triply charged cation [In(NH3)4(H2O)2]³⁺ in water, octahedral, S = 0 by ωB97M-V/SMD//B3LYP-D4 with no outer waters → ε_HOMO -11.716 eV, energy of the lowest unoccupied molecular orbital (which may be diffuse) -0.009 eV, continuum solvation free energy ΔG_solv -1812.8 kJ mol⁻¹, molecular dipole moment referenced to the center of mass 0.10 D
gaseous ZnMeCl, name: chloro(methyl)zinc by CCSD(T)//ωB97X-D3(BJ) → VIE 10.99 eV
ZrO2, tetragonal, S.G. P42/nmc, 12.5% of cation sites occupied by Ce, polar-phase (111) in-plane lattice, ε∥ = 0%, this phase in its lowest-energy epitaxial orientation, single quasirandom Zr28Ce4O64 supercell by r2SCAN+rVV10 (remark: this method missed its lab check) → one third of the trace of the static dielectric tensor at fixed strain 47.2, out-of-plane static dielectric constant (constant strain, fourfold axis ~55° from the surface normal) 47.0, lowest principal static κ at fixed strain 20.6, intermediate principal component of the static permittivity tensor (clamped) 59.1, ε_max^S (static, largest principal value) 61.9
Hacac/Pt(111), Hacac: acetylacetone (enol) by rev-vdW-DF2 → shortest C–Pt bond length between adsorbate and surface 2.15 angstrom, shortest O–Pt bond length between adsorbate and surface 2.11 angstrom, max. C-C bond length (adsorbate) 1.52 angstrom, longest carbon-oxygen bond length in the adsorbate 1.38 angstrom
dissociation step *COOH → *CO + *OH on the (111) facet of Ir by rev-vdW-DF2 → C-O bond length in the transition state (breaking bond) 1.67 angstrom, absolute value of the transition-state imaginary frequency, frozen slab 233 1/cm, net Bader charge of the adsorbate at the transition state -0.33 e, change in forward activation energy on including zero-point energy -0.07 eV
cubic ZnSe, Mo_i by DD-RSH-CAM (remark: a lower state may be missing; less sure for a partly filled d or f shell; this method missed its lab check) → E(3+/2+) - E_VBM 0.91 eV, E_CBM - E(3+/2+) 2.17 eV, E(2+/+) - E_VBM 1.73 eV, E_CBM - E(2+/+) 1.35 eV, E(+/0) - E_VBM 2.58 eV, E_CBM - E(+/0) 0.50 eV
gas-phase MoCl4···AlH(CH3)2 adduct formed prior to ligand exchange to MoHCl3 and Al(CH3)2Cl, triplet state by ωB97X-D3(BJ) → d(Al–Cl) for the bond formed by the reaction 2.34 angstrom, Al–Cl Mayer BO (bond made in the reaction) 0.48
H interstitial in an amorphous In-Ga mixed oxide (In:Ga = 1:5 by moles of metal), q = +1, H attached to an O that binds Ga at 1.87 Å and 1.92 Å, with the second-nearest O 1.79 Å from H by DFT-r2SCAN (remark: a learned potential made the glass; this method's wavenumbers just missed their lab check) → harmonic O-H stretching frequency 3320 1/cm, oxygen–hydrogen bond length 0.984 angstrom, q_Bader(H) 0.64 e
W substituting for Mo adjacent to V_Se in free-standing monolayer 2H-MoSe2 by r2SCAN+rVV10 (remark: such values missed their lab check) → E(0/−) - E_VBM 1.34 eV, E_CBM - E(0/−) 0.23 eV, ε(0/-1) vs. vacuum -4.24 eV
Si dangling bond (three C back bonds) near the interface of SiO2 with the polar faces of 4H-SiC, 0.8 Å into the 4H-SiC from interface 1, the Si face, (0001), of 4H-SiC against SiO2, total charge 0, reaction: Si• + NH3 → Si-NH2 + H by DFT-HSE06 (remark: one path at one site in one model; an end point may not be fully relaxed; the path dips below its start; not checked against measurements) → initial-state energy relative to the isolated neutral dangling bond and gas-phase NH3 0.40 eV
bixbyite In2O3 [Ia-3], Cu on In's site, on the In site with 6 O neighbours at a mean 2.19 Å, net spin 2 μB at charge 0 and 1 μB at charge -1, in a metastable form at charge 0 by HISS (remark: the host also self-traps holes; such barriers missed their lab check, and real ones can be far lower) → Marcus barrier for valence-band hole capture by the -1 charge state 0.04 eV
In-Ga-Zn oxide (amorphous, 2:1:3 metal atomic ratio), H atom (of a hydroxyl; nearest O at 0.970 and 1.98 Å; its O has Zn at 1.89 Å (which has 4 O), Zn at 2.04 Å (5 O), In at 2.30 Å (6 O)) at interstitial H (charge +1; as a hydroxyl; nearest metals Zn at 2.3 Å, Zn at 2.4 Å, Ga at 2.5 Å, In at 2.9 Å and In at 2.9 Å) by DFT-r2SCAN (remark: such values missed their lab check, which had only other elements; a learned potential made the glass) → ²H QCC (C_Q) 0.281 MHz, EFG tensor asymmetry 0.03
diamond cubic Si, Tc_i, charge 0, spin 1/2, about D2d symmetry, nucleus: Si with 4 Si at 2.35 to 2.36 Å, 4.52 Å from the atom with the most spin, mean of 8 alike by PBEsol on HSE06 geometries (remark: not a gapped ground state in this method; sensitive to the k-mesh) → atomic spin population (Voronoi partitioning) 0.007 electrons
amorphous TiO2 with 4.1 OH/nm², reaction [C4H11O3P]* + Ru(tmm)(CO)3 → [C4H11O3P]Ru(tmm)(CO)2* + CO (Ru(tmm)(CO)3 = tricarbonyl(trimethylenemethane)ruthenium) at a full inhibitor layer of butylphosphonic acid (bound by BuPO3H2 + OH* → PC4H10O3* + H2O; 3.4 per nm²), lateral cell area: 1.46 nm² by ωB97M-V//r2SCAN+rVV10 (remark: not checked against measurements; one patch of a glass that a learned potential made) → ΔE, separated reactants → adsorbed products 0.37 eV
gas-phase dissociative electron attachment e⁻ + SiEt(OMe)2 → SiEt(OMe)⁻ + OCH3 by r2SCAN-D4//ωB97X-D3(BJ) (remark: not checked against measurements) → 0 K thermochemical threshold energy 3.03 eV
OH-terminated a-WO3 (4.1 OH/nm²) as a model for tungsten native oxide, reaction [C2H5O]* + MoO2Cl2 → Cl* + [C2H5O]MoO2Cl at a full inhibitor layer of ethanol (bound by EtOH + OH* → C2H5O* + H2O; 3.4 per nm²), lateral cell area: 1.46 nm² by rev-vdW-DF2//r2SCAN+rVV10 (remark: not checked against measurements; one patch of a glass that a learned potential made) → reaction energy from the separated reactants to the separated products 1.50 eV
gaseous InMe(tBu)⁻, singlet, anion of: (tert-butyl)(methyl)indium by ωB97X-D3(BJ) → shortest In–C bond length (central atom to ligand) 2.289 angstrom, longest center-to-ligand In–C distance 2.325 angstrom, θ(C–In–C) 95 °
SiMe4 adsorbed on bare Cu2O(111), adsorbed as the whole molecule, 0.81 per square nanometre by r2SCAN+rVV10 → shortest bond from adsorbate C to surface Cu 2.19 angstrom, shortest bond from adsorbate H to surface Cu 1.90 angstrom, largest change in Si-C bond length on adsorption 0.027 angstrom, largest change in C-H bond length on adsorption 0.024 angstrom
the reaction SiF2CH3* → CH3* + SiF2* on Si-terminated tetragonal MoSi2(112) by RPBE//rev-vdW-DF2 (remark: only an estimate, as no saddle converged) → activation energy from the adsorbed reactant 1.19 eV
gas-phase dissociative ionization e⁻ + CF3C≡CH → CF3CC⁺ (rearranged) + H + 2 e⁻, parent molecule: 3,3,3-trifluoropropyne by B2GP-PLYP-D3(BJ)//ωB97X-D3(BJ) (remark: this method's mean absolute error is over its lab check's limit) → 0 K thermochemical threshold energy 15.89 eV
NiAl [Pm-3m], step along [1-11] on the (110) surface, unreconstructed, one layer high, from the vicinal (5 4 -1) surface with terraces 10.5 Å wide by DFT-PBEsol (remark: such dipoles came out smaller than the few measured ones) → step-edge dipole p_step per unit cell along the step (positive if the work function drops) 0.186 D
zinc-blende AlAs [F-43m], vacancy of As, in its lowest form at each charge by DFT-r2SCAN (remark: not checked against measurements) → minimum eigenvalue of the elastic dipole tensor P(q = -1), electron chemical potential at the VBM (positive for a defect that expands the host) -16.0 eV, elastic dipole P_mid (intermediate eigenvalue, positive for outward expansion of the crystal), charge -1, EF = VBM -16.0 eV, largest principal elastic dipole component, q = -1, Fermi level referenced to and set at the VBM (positive sign for lattice dilation) -2.0 eV
N adsorbed on clean Mo(110), coverage 4.8 nm⁻², lateral cell area of 0.84 nm² by r2SCAN+rVV10 (remark: from a provisional projection) → average back-bond ICOHP to Mo before surface modification (bonds that stay intact, surface Mo that receives 1 added N) -2.27 eV, ⟨ICOHP⟩ of intact Mo–Mo backbonds, after modification, surface Mo with 1 added N -2.02 eV
a shorted capacitor of polar (Pca21) Hf0.5Zr0.5O2 (001) between Pt(110) electrodes, 8 cation planes thick, ordered alloy, fcc Pt strained to fit the film, abrupt single-domain model, polarization counted from cubic fluorite, polarized from bottom to top, with one O vacancy in the outermost layer at the top interface, one per 79 Å², neutral cell by RPBE on r2SCAN+rVV10 geometries (remark: not checked against measurements; the electrode is strained by up to 5.7%; an electrode reconstructed; includes a change in the film far from the defect) → uncorrected E_form per vacancy with μ set by O2 at 0 K 2.42 eV
the aqueous half-reaction [Cu(CHN4)(H2O)4]⁺ + e⁻ ⇌ [Cu(CHN4)(H2O)2] + 2 H2O, ligand, in any protonation state: tetrazolate by LC-ωPBE-D3(BJ)/SMD//B3LYP-D4 with no outer waters and a literature proton hydration energy (remark: the same calculation in ωB97M-V/SMD missed its lab check; the method's mean absolute error on like measurements is 0.44 V; a structure keeps a stray imaginary mode) → standard redox potential (vs. SHE) 0.74 V
anation of aqueous [Zn(H2O)6]²⁺ by Cl⁻ yielding [ZnCl(H2O)5]⁺ + H2O by ωB97M-V/SMD//B3LYP-D4 with 12 explicit outer waters plus a DLPNO-CCSD(T) correction found without them (remark: the same calculation in ωB97M-V/SMD missed its lab check; the method's mean absolute error on like measurements is 2.3 log units) → log10 of the stability constant at 25 °C 1.2
zinc-blende-type GaN alloyed with Zr, with cation-site fractions of 6.25% Zr and 2.08% compensating vacancies, cell and ions relaxed to zero stress, single Ga44Zr3N48 SQS cell by DFT-r2SCAN (remark: not checked against measurements) → unit-cell edge length a 4.532 angstrom
gaseous IrI3, name: iridium triiodide by B2GP-PLYP-D3(BJ)//ωB97X-D3(BJ) (remark: not checked against measurements; a ground state's spin is unsure) → adiabatic ionization potential 7.95 eV, EA_adiab 3.35 eV
RuSi [Pm-3m], H trapped at a vacancy of Ru, H next to 1 Ru and 4 Si by RPBE on rescaled r2SCAN geometries (remark: not checked against measurements) → binding energy Eb between the vacancy and the H interstitial (zero-point vibrations omitted, positive if binding is favourable) 0.90 eV, Eb(H–vacancy) for interstitial H (positive = bound, incl. r²SCAN ZPE) 0.93 eV
reaction Ru(Me-amd)2(CO)2* + O* → Ru(CH3NC(CH3)NCH2)(Me-amd)(CO)2* + OH* on Ru(10-11), Me-amd: N,N'-dimethylacetamidinate by r2SCAN+rVV10//rev-vdW-DF2 (remark: this method puts whole depositions too far uphill) → reaction energy relative to isolated adsorbed species, without coadsorbate interactions -0.10 eV
surface of amorphous InGaZnO4, initially clean, on which O atoms at an areal density of 7.7 nm⁻² have each been replaced with 2 F, removal of one surface atom as InF3(g), lateral cell area of 1.16 nm² by RPBE//r2SCAN+rVV10 (remark: not checked against measurements; a rebuilt layer, which a real surface needn't reach; an upper bound; one patch of a glass that a learned potential made) → removal energy at the easiest site found, with any ligands taken from the surface 3.23 eV
cubic AlMo3 [Pm-3n], F_i, energetically preferred site, F with 1 Al and 3 Mo neighbors by DFT-r2SCAN → ħω_min of the three F normal modes (frozen host) 46 meV, intermediate ħω of the three localized F modes in a rigid host lattice 60 meV, highest of the three localised-mode energies of fluorine (frozen host) 67 meV